Computed values

## Sn₂RuY (Cmcm), (001) facet, slab thickness = 3.7 Å
PBEsol results
work function: 4.14 eV

## TiZr₂N₂ (C2/m), neutral Va_{Zr} center (4-fold site), cell size N_atoms = 30
HSE06 results
density of states within about 0.4 eV of the Fermi level: 0.325 states/eV per atom

## AlCrB (P2/m)
HSE06 results
volume: 11.3 Å³/atom

## Ti₂ZrHfS₈ (C2/m), atomically thin sheet, 1 ML
TASK results
remark: doubtful
mean electron effective mass: 0.52 m_e

## β-Nb₂C, Ti_{Nb} center, on 1 of 18 sublattice sites
r2SCAN results
lattice constant a: 5.420 Å
lattice constant c: 4.947 Å
mean distance from the doped site to its 3 nearest neighbours: 2.161 Å
change in volume per atom: -0.373 %

## IrRb₄O₄ (I4/m), (100) facet, slab thickness = 4.1 Å
MACE-MPA-0 (machine-learned potential) results
remark: not the ground state
surface energy: 0.33 J/m2

## Sn₂GeSi (I2₁2₁2₁), Sb_{Si} center, with 25% antimony
HSE06 results
computed gap between filled and empty levels: 0.000 eV

## Ca2Ti2SO5 (Fmm2)
PBEsol results
hole mass (harmonic mean over directions): 2.854 m_e

## Al₅NiPd₄ (P4/mmm), (110) facet, slab thickness = 8.5 Å
PBEsol results
computed band gap: 0.00 eV

## ScAcTeO₆ (P312), neutral Liᵢ center, cell size N_atoms = 27
HSE06 results
computed widest gap near the Fermi level: 4.168 eV
computed gap between filled and empty levels: 0.000 eV

## Nb₂CaSrO₆ (I4̄2m), (100) facet, slab thickness = 8.4 Å
r2SCAN+rVV10 results
density of states within about 0.2 eV of the Fermi level: 0.408 states/eV per atom

## Sn₃TaSSe₇ (Pm)
PBEsol results
density of states within about 0.4 eV of the Fermi level: 0.205 states/eV per atom